- K$_{2}$UTeO$_{7}$ (P2$_{1}$/c, No. 14): r2SCAN meta-GGA mean Bader charge (K) 0.88 e, mean Bader charge (U) 3.06 e, mean Bader charge (Te) 3.44 e, mean Bader charge (O) -1.18 e
- Pt$_{6}$Zn$_{8}$Al (R$\bar{3}$, No. 148): r2SCAN meta-GGA mean Bader charge (Pt) -1.12 e, mean Bader charge (Zn) 0.57 e, mean Bader charge (Al) 2.12 e
- Pt$_{9}$Sn$_{2}$Ge (P4/mmm, No. 123): r2SCAN meta-GGA mean Bader charge (Pt) -0.37 e, mean Bader charge (Sn) 1.25 e, mean Bader charge (Ge) 0.82 e
- ordered In$_{0.75}$Ga$_{0.25}$Bi (P$\bar{4}$3m, No. 215): r2SCAN+rVV10 mean Bader charge (In) 0.29 e, mean Bader charge (Ga) 0.02 e, mean Bader charge (Bi) -0.22 e
- Ti$_{8}$CrSb$_{2}$ (Immm, No. 71): r2SCAN meta-GGA mean Bader charge (Ti) 0.67 e, mean Bader charge (Cr) -1.61 e, mean Bader charge (Sb) -1.88 e
- Sc4Ni5Zn (P4/mmm): r2SCAN meta-GGA mean Bader charge (Sc) 1.48 e, mean Bader charge (Ni) -1.21 e, mean Bader charge (Zn) 0.09 e
- Mg$_{3}$Zr$_{4}$ (P6$_{3}$/m, No. 176): r2SCAN meta-GGA mean Bader charge (Mg) 1.14 e, mean Bader charge (Zr) -0.85 e
- Ca$_{3}$Ga$_{2}$As$_{4}$ (Pnnm, No. 58): r2SCAN meta-GGA mean Bader charge (Ca) 1.43 e, mean Bader charge (Ga) 0.65 e, mean Bader charge (As) -1.40 e
- Mg30NiMnO32 (P4/mmm): r2SCAN+U mean Bader charge (Mg) 1.74 e, mean Bader charge (Ni) 1.25 e, mean Bader charge (Mn) 1.46 e, mean Bader charge (O) -1.72 e
- TiRh$_{5}$Si (P4/mmm, No. 123): r2SCAN meta-GGA mean Bader charge (Ti) 1.56 e, mean Bader charge (Rh) -0.51 e, mean Bader charge (Si) 0.98 e
- Fr$_{2}$Li$_{2}$P$_{2}$Se$_{6}$ (C2/m, No. 12): r2SCAN+rVV10 mean Bader charge (Fr) 0.81 e, mean Bader charge (Li) 0.88 e, mean Bader charge (P) 0.41 e, mean Bader charge (Se) -0.70 e
- La$_{6}$PtIn$_{3}$ (Pnnm, No. 58): r2SCAN meta-GGA mean Bader charge (La) 1.15 e, mean Bader charge (Pt) -2.14 e, mean Bader charge (In) -1.58 e
- La$_{5}$Au$_{3}$ (P6$_{3}$/mcm, No. 193): r2SCAN meta-GGA mean Bader charge (La) 1.11 e, mean Bader charge (Au) -1.86 e
- La2Rh3Ir (R-3m): r2SCAN meta-GGA mean Bader charge (La) 1.39 e, mean Bader charge (Rh) -0.62 e, mean Bader charge (Ir) -0.94 e
- Sc$_{5}$NiPd$_{4}$ (P4/mmm, No. 123): r2SCAN meta-GGA mean Bader charge (Sc) 1.57 e, mean Bader charge (Ni) -1.53 e, mean Bader charge (Pd) -1.58 e
- Ca3Pt4Ge4 (Immm): r2SCAN meta-GGA mean Bader charge (Ca) 1.39 e, mean Bader charge (Pt) -0.94 e, mean Bader charge (Ge) -0.10 e
- L12 ZrRh3 (Pm-3m): r2SCAN meta-GGA mean Bader charge (Zr) 1.76 e, mean Bader charge (Rh) -0.59 e
- PdAu$_{6}$Zn (I4/mmm, No. 139): r2SCAN meta-GGA mean Bader charge (Pd) -0.08 e, mean Bader charge (Au) -0.11 e, mean Bader charge (Zn) 0.72 e
- CaGe(BO$_{3}$)$_{2}$ (C2/c, No. 15): r2SCAN meta-GGA mean Bader charge (Ca) 1.64 e, mean Bader charge (Ge) 2.64 e, mean Bader charge (B) 2.42 e, mean Bader charge (O) -1.52 e
- SrYRh$_{2}$ (P4/mmm, No. 123): r2SCAN meta-GGA mean Bader charge (Sr) 1.23 e, mean Bader charge (Y) 1.60 e, mean Bader charge (Rh) -1.41 e
- monoclinic TiMgCsI6 (C2): r2SCAN+U+rVV10 mean Bader charge (Cs) 0.85 e, mean Bader charge (Mg) 1.68 e, mean Bader charge (Ti) 1.66 e, mean Bader charge (I) -0.70 e
- Zr$_{5}$BSb$_{3}$ (P6$_{3}$/mcm, No. 193): r2SCAN meta-GGA mean Bader charge (Zr) 1.27 e, mean Bader charge (B) -1.74 e, mean Bader charge (Sb) -1.54 e
- Tl6PaCl12 (R-3): r2SCAN+rVV10 mean Bader charge (Tl) 0.78 e, mean Bader charge (Pa) 2.66 e, mean Bader charge (Cl) -0.61 e
- BaNi$_{2}$P$_{2}$ (I4/mmm, No. 139): r2SCAN meta-GGA mean Bader charge (Ba) 1.31 e, mean Bader charge (Ni) 0.12 e, mean Bader charge (P) -0.78 e